DFT results

compound; symmetry; case; method; remark; result
gaseous GeCl3(OAc)⁻; -; doublet, anion of: (acetato)trichlorogermane; ωB97X-D3(BJ); -; "highest Hirshfeld atomic spin density on any Cl atom 0.23; Hirshfeld spin population on the acetato ligand 0.04"
a-SiO₂ surface, OH coverage 4.1 nm⁻²; -; etch step (*O)3Si(OH) + H2O(g) → (*O)2Si(OH)2 + *OH (H2O breaking the Si-O back bond), site with one Si atom initially bonded to four O atoms (1.60, 1.63, 1.64, 1.64 Å), 1.45 nm² surface cell; HSE06-D3(BJ)//r²SCAN+rVV10; "not checked against measurements; one patch of a glass that a learned potential made; one site of one small amorphous model; the surface is metastable, as it has a lower form"; "E_ads of the reactant prior to reaction (more negative = stronger binding) -0.59 eV; reaction energy referenced to the separated reactants -0.84 eV; reaction energy ΔE = E(product) − E(separated reactants), most favorable site found -1.13 eV"
Ga-Zn-O in the amorphous phase (Ga:Zn at. ratio 5:1); -; "Ga atom (bonded to 4 O; 3.77 Å from the defect) at an O vacancy holding two H (charge +2; as one H on metal and a hydroxyl; the missing O was bonded to 3 Ga; nearest metals Ga at 1.8 Å, Ga at 1.9 Å, Ga at 2.2 Å, Ga at 3.4 Å and Ga at 3.7 Å)"; HSE06 on r²SCAN geometries; "such values missed their lab check; a learned potential made the glass; the sign means little, as η is near 1"; ⁷¹Ga C_Q 24.3 MHz
alpha-Ga₂O₃; R3̄c; P_O, defect charge -1, conc. 1E20 cm-3, w/o free-carrier scattering, directional avg.; HSE06 (partly with r²SCAN force constants) + T-matrix and Boltzmann transport; "the same calculation in r2SCAN missed its lab check on dopants that give free carriers; the defect's scattering is probably a little low"; "phonon thermal conductivity degradation (T = 300 K) 22 %; thermal resistivity increment ΔW (300 K) 19 m K/kW"
reaction AlH(CH₃)₂* + NiCl₂* → AlH(CH₃)₂Cl* + NiCl* on the Al/Ni-terminated NiAl(110) surface; -; -; optB88-vdW//rev-vdW-DF2; "the same calculation in rev-vdW-DF2 missed its lab check; only an estimate, as no saddle converged; further bonds break past the saddle"; activation barrier with respect to the separately adsorbed reactants 0.97 eV
the gas-phase reaction CH3CH(OH)CH2NCH2 → CH3CHOH + CH2NCH2; -; -; PBE0-D3(BJ); not checked against measurements; "ΔHr(T = 298 K) 294.2 kJ mol⁻¹; entropy change on reaction at a temperature of 298 K and a pressure of 1 bar 192 J/(mol K)"
uncharged aqueous species [MoO₂(C₆H₅O₃)(OH)(H₂O)]; -; "octahedral, singlet, ligand bound by 1 carbonyl O and 1 phenolic O; ligand, in any protonation state: maltolate"; B3LYP-D4/C-PCM with 12 explicit outer waters; -; number of hydrogen bonds accepted from outer-sphere water molecules 3
amorphous Ga-Zn oxide (Ga:Zn = 1:2); -; "O atom (bonded to 3 Ga; 3.37 Å from the defect) at an O vacancy holding two H (charge +2; as one H on metal and a hydroxyl; the missing O was bonded to 1 Ga and 3 Zn; nearest metals Ga at 1.9 Å, Zn at 1.9 Å, Zn at 2.1 Å, Zn at 2.8 Å and Zn at 3.3 Å)"; r²SCAN; "not checked against measurements; a learned potential made the glass; without the cell's charged background, about 0.2 eV higher per unit of positive charge; with the core hole its sign may differ"; "ΔEB(O 1s, initial state) with respect to the pristine-film O average -0.05 eV; O 1s binding energy shift in the initial-state approximation, relative to the same atom without the defect -0.14 eV"
the gas-phase ion-pair formation e⁻ + Al(CF3)3 → Al(CF3)2⁺ (rearranged) + CF3⁻ + e⁻; -; -; PBE0-D3(BJ)//ωB97X-D3(BJ); not checked against measurements; 0 K thermochemical threshold energy 6.91 eV
bare Ru(0001); -; "reaction HfCl4 → HfCl3* + Cl* at a full inhibitor layer of trichloro(propyl)silane (bound by Si(nPr)Cl3 → SiC3H7Cl* + 2 Cl*; 1.3 per nm²), less one molecule per cell,, 1.57 nm² cell, gas at 10 Pa"; transition-state theory on rev-vdW-DF2//r²SCAN+rVV10; "not checked against measurements; an unconfirmed saddle; the inhibitors move aside, over an unknown barrier; with estimated vibrations"; "Arrhenius activation energy for reaction from the adsorbed state (250 °C) 0.19 eV; log10(k/s⁻¹) from the adsorbed state at 250 °C 11.3; base-10 logarithm of the reverse rate coefficient in s⁻¹ at 250 °C 11.3; log10 of forward reaction events per site per second at 250 °C, disregarding the reverse reaction 4.1"
underdense amorphous InGaZnO₄ of density 4.75 g/cm³; -; "Zn atom (neighbours O at 1.85, 1.89 and 1.90 Å; nearest metal Ga at 2.88 Å; 2.46 Å from the defect) at an O vacancy (charge +2; the missing O was bonded to 1 In, 1 Ga and 1 Zn; nearest metals In at 2.4 Å, Zn at 2.5 Å, Ga at 3.0 Å, Ga at 3.4 Å and Zn at 3.8 Å)"; r²SCAN; "not checked against measurements; a learned potential made the glass; includes a lasting rearrangement of the glass; without the cell's charged background, about 0.2 eV higher per unit of positive charge; with the core hole its sign may differ"; "ΔEB(Zn 1s, initial state) with respect to the pristine-film Zn average 0.10 eV; Zn 1s binding energy shift in the initial-state approximation, relative to the same atom without the defect 0.62 eV"
clean Mo(110); -; "N atom (in C8H24N4Ta; bonded to 2 C and Ta, and to Mo of the surface; one of 3 alike) of the adsorbed product of the step Ta(NMe2)5 → Ta(NMe2)4* + NMe2*, surface concentration Γ = 0.89 nm⁻²"; PBEsol ΔSCF on r²SCAN+rVV10 geometries; "its lab check passed, but had no case like this; the product may have lower forms"; N 1s BE (vs. EF, one-point calibration to experiment) 399.32 eV
Ni-Al compound Ni₅Al₃; Cmmm; site-exchange disorder, LRO parameter 0.00, ordered = 1, random = 0; GGA-PBEsol; a cell changed shape, which a film might not allow; "Fermi-level DOS per atom 0.66 states/(eV atom); ΔE per atom with respect to the ideal crystal 0.198 eV/atom"
aqueous cleavage of the Si-O bond of Si(OSi(OH)3)2(OH)-OSi(OH)3 (a cluster model of SiO2) by HF with H3O⁺; -; reactants plus 3 explicit H2O, preformed etchant complex conc. 1 M, associative mechanism; LC-ωPBE-D3(BJ)/SMD//B3LYP-D4; "this method missed its lab check; the change with temperature is unreliable"; log10 of the reaction rate per bond in 1/s from the Eyring equation at 80 °C with the preassociated etchant complex at 1 M 0.8
amorphous 2:1:3 indium-gallium-zinc oxide; -; "O atom (neighbours Zn at 1.91 Å (which has 4 O), Zn at 1.97 Å (4 O), Zn at 2.01 Å (4 O), Ga at 2.15 Å (5 O); 2.49 Å from the defect) at interstitial H (charge 0; as H on metal; nearest metals Zn at 1.7 Å, In at 2.0 Å, Zn at 2.8 Å, Zn at 2.9 Å and Zn at 3.0 Å)"; r²SCAN; "a learned potential made the glass; the structure isn't a minimum in HSE06; this form is never the stable one in HSE06"; "¹⁷O a_iso -18.0 MHz; ¹⁷O hyperfine principal value (smallest in magnitude) -1.6 MHz; intermediate-magnitude ¹⁷O A-tensor principal component -1.8 MHz; ¹⁷O hyperfine principal value (largest in magnitude) -50.5 MHz"
perovskite SrTiO3 with 1 Al for Ti and 1 interstitial H in 8 formula units; -; lowest arrangement found, stress-free, space group P1, pseudocubic axes a ≤ b ≤ c; GGA-PBEsol; "not checked against measurements; omits the quantum motion that keeps real SrTiO3 non-polar; includes local shifts around the defects"; "avg. Ti polar shift ∥ a 0.010 Å; average Ti polar off-centering along b 0.085 Å; average polar displacement of Ti along c 0.008 Å"
amorphous 4:1:1 indium-gallium-zinc oxide; -; "O atom (bonded to 3 In; 3.09 Å from the defect) at an O vacancy holding one H (charge +1; as H on metal; the missing O was bonded to 3 In and 1 Zn; nearest metals Zn at 1.9 Å, In at 2.1 Å, In at 2.2 Å, In at 2.4 Å and In at 3.6 Å)"; HSE06 on r²SCAN geometries; "such values missed their lab check; a learned potential made the glass"; ¹⁷O NMR quadrupolar coupling parameter C_Q 5.29 MHz
gas-phase fragmentation of the ReO₃(OH)⁻ anion to ReO₃⁻ and neutral OH; -; -; ωB97M-V//ωB97X-D3(BJ); not checked against measurements; dissociation energy at 0 K 2.60 eV
an isolated pair of neutral Mg and K atoms; -; lowest electronic state found, relative to the separate atoms; scalar-relativistic Hartree-Fock; not checked against measurements; "interatomic potential energy U(r) at r = 1.5 Å 14.22 eV; interatomic potential energy U(r) at r = 1.6 Å 10.75 eV; interatomic potential energy U(r) at r = 1.8 Å 6.646 eV; interatomic potential energy U(r) at r = 2 Å 4.454 eV; interatomic potential energy U(r) at r = 2.2 Å 3.116 eV; interatomic potential energy U(r) at r = 2.4 Å 2.191 eV"
RuF₃* on RuAl(100) (Al-terminated) with 11.2 F per nm² pre-adsorbed; -; simulation cell of 1.07 nm² in the surface plane; rev-vdW-DF2; "the surface itself rearranges; the layer rearranges into a higher form than its reference, and a lower one may exist"; "d(Ru_ads–Al_surf), shortest 2.50 Å; shortest Ru-Ru bond length at the adsorbate/surface interface 2.91 Å; d(F_ads–Al_surf), shortest 1.75 Å; longest Ru–F bond in the adsorbed species 2.12 Å"
w-AlN:Sc with Sc at 41.7% of cation sites; -; ε = -1% (biaxial), (0001) film, Al₂₈Sc₂₀N₄₈ SQS supercell, collective wurtzite-to-wurtzite inversion via the layered-hexagonal geometry; r²SCAN+rVV10; -; "transition-state cell volume normalised by the number of cation sites 21.04 Å3; transition-state c/a ratio 1.383; calculated electronic band gap (at the transition state) 1.5 eV"
gaseous NCO⁺; -; triplet, cation of: the neutral radical of the isocyanato ligand; ωB97X-D3(BJ); -; E_ZPE 0.249 eV
GaN in the flat-layer P6_3/mmc-type hexagonal structure (planarity imposed), 16.7% of cation sites occupied by La; -; in-plane lattice fixed to that of wurtzite (0001) at -1% biaxial strain, one Ga₄₀La₈N₄₈ special quasirandom structure; DFT-LDA; not checked against measurements; relative energy (wurtzite film = 0) 467.1 meV per formula unit
gaseous TaMe3⁻; -; doublet, anion of: trimethyltantalum; ωB97X-D3(BJ); a ground state's spin is unsure; E_ZPE 2.704 eV